DFT results

Task: estimate the PBEsol result for CoNi4Si10 (space group I4/mmm).
Answer: volume 13 Å³/atom

Q: What does LDA give for TiZrPb2O6 (space group I4/m, No. 87) (+3% biaxial strain in the (001) plane, other dimensions held) (remark: doubtful: the result may have an error that comes from the set-up or the analysis)?
A: The mean electron effective mass is 0.79 m_e.

Task: estimate the rVV10 result for Cu2NiSe3 (space group P-6m2) (at 3 GPa).
Answer: density of states within about 0.4 eV of the Fermi level 0.645 states/eV per atom, spin polarisation near the Fermi level -11.86 % and largest spin moment on one atom 0.338 μB

Q: What does PBE give for AgAsS2 (space group R-3, No. 148) (remark: doubtful: it includes the strain energy of another functional's geometry)?
A: The formation energy is -0.1 eV/atom.